{"formula": "BiGa2S4", "sg": "P4/nnc", "xc": "r2SCAN", "vibrational free energy F_vib at T = 50 K [meV/atom]": 37, "vibrational free energy F_vib at T = 100 K [meV/atom]": 33, "vibrational free energy F_vib at T = 200 K [meV/atom]": 15, "vibrational free energy F_vib at T = 298 K [meV/atom]": -13, "vibrational free energy F_vib at T = 600 K [meV/atom]": -142, "vibrational free energy F_vib at T = 1000 K [meV/atom]": -370}
{"formula": "BaGe2F6", "sg": "C2/c", "case": "at a temperature of 300 K", "xc": "r2SCAN", "frequency at 50% cumulative lattice thermal conductivity for 100 nm grains [cm^-1]": 32, "frequency at 90% cumulative lattice thermal conductivity for 100 nm grains [cm^-1]": 159}
{"formula": "Hf2ZrPd4Sb4", "sg": "I-42m", "case": "electrons", "xc": "HSE06 with spin–orbit coupling", "S (900 K, doping 1e+18 cm⁻³) [uV/K]": -453, "S (900 K, doping 1e+19 cm⁻³) [uV/K]": -513, "S (900 K, doping 1e+20 cm⁻³) [uV/K]": -324, "S (900 K, doping 1e+21 cm⁻³) [uV/K]": -149}
{"formula": "NiV2O6", "sg": "C2/m", "case": "at 600 K", "xc": "r2SCAN+U", "κ_ph [W/m·K]": 3.1, "lattice contribution to thermal conductivity in the isotopically pure limit [W/m·K]": 3.1, "lattice thermal conductivity including grain-boundary scattering (100 nm grains) [W/m·K]": 2.8, "lattice contribution to the thermal diffusivity [mm²/s]": 0.92, "isochoric heat capacity per unit volume [MJ/(m³ K)]": 3.39, "heat-capacity-weighted anharmonic linewidth-to-frequency ratio in percent": 7.2}
{"formula": "BaPtTe", "sg": "P63/mmc", "xc": "r2SCAN+rVV10", "√⟨u²⟩ per Cartesian component for Ba at 298 K [Å]": 0.102, "√⟨u²⟩ per Cartesian component for Pt at 298 K [Å]": 0.107, "√⟨u²⟩ per Cartesian component for Te at 298 K [Å]": 0.096}
{"formula": "Mn(SO2)2(AsF6)2", "sg": "Fdd2", "xc": "r2SCAN+U and HSE06", "ε(0)": 4.4}
{"formula": "Cu2GaCrO4", "sg": "P-3m1", "xc": "r2SCAN+U", "magnetic moment per atom [μ_B/atom]": 0.00}
{"formula": "MgGaAlO4", "sg": "P4122", "xc": "r2SCAN", "electronic part of the relative permittivity (ε_el)": 3.17, "ionic dielectric constant": 5.61, "refraction index": 1.78, "birefringence": 0.000, "reflectance in the transparent region below the gap": 0.079, "optical polarizability [Å³ per formula unit]": 6.95}
{"formula": "ZrTeO5", "sg": "C2/c", "case": "holes", "xc": "r2SCAN with spin–orbit coupling", "S (600 K, doping 1e+18 cm⁻³) [uV/K]": 692, "S (600 K, doping 1e+19 cm⁻³) [uV/K]": 494, "S (600 K, doping 1e+20 cm⁻³) [uV/K]": 300, "S (600 K, doping 1e+21 cm⁻³) [uV/K]": 132}
{"formula": "Gd4Si3S12", "sg": "R3c", "case": "at a temperature of 600 K", "xc": "r2SCAN", "percentage ratio of third-order to harmonic forces under classical thermal sampling": 22, "four-phonon percentage of the total scattering rate of heat-carrying phonons": 28, "off-diagonal contribution to lattice thermal conductivity in percent": 65}
{"formula": "RuSi2", "sg": "Cmce", "case": "at a temperature of 300 K", "xc": "r2SCAN", "single-grain lattice thermal conductivity κ_l (a axis, 100 nm grain) [W/m·K]": 13, "lattice thermal conductivity along the b axis within a single 100 nm grain [W/m·K]": 11, "κ_L ∥ c (within one 100 nm grain) [W/m·K]": 10}
{"formula": "BeCdGe2P4", "sg": "I-4", "xc": "r2SCAN", "wavenumber of the most intense infrared band [cm^-1]": 491, "highest infrared intensity among the vibrational modes [km/mol]": 1049, "total integrated IR intensity [km/mol]": 2402, "wavenumber of the highest-lying longitudinal polar phonon [cm^-1]": 529}